At the HSE06 level, the H<sub>i</sub>–H<sub>i</sub> center in θ-Al<sub>2</sub>O<sub>3</sub> in C2/m (charge -1, spin 1/2, about C1 symmetry, nucleus: Al with 4 O at 1.76 to 1.83 Å and 1 H at 2.00 Å, 2.0 Å from the atom with the most spin) (remark: this charge is never the stable one; the isotropic part lacks core polarization) shows an aluminum-27 A-tensor principal value closest to zero of 3.18 MHz, an aluminum-27 A-tensor principal value ranked second by magnitude of 3.32 MHz and a largest-magnitude principal value of the ²⁷Al hyperfine tensor of 26.2 MHz.
According to HSE06, Ta on Al's site in wurtzite AlN in P63mc (charge -1, spin 3/2, about Cs symmetry, nucleus: Al with 4 N at 1.85 to 1.91 Å, 5.25 Å from the atom with the most spin) (remark: sensitive to the k-mesh; the isotropic part lacks core polarization) has an aluminum-27 A-tensor principal value closest to zero of 14.4 MHz, an aluminum-27 A-tensor principal value ranked second by magnitude of 14.6 MHz and a largest-magnitude principal value of the ²⁷Al hyperfine tensor of 16.6 MHz.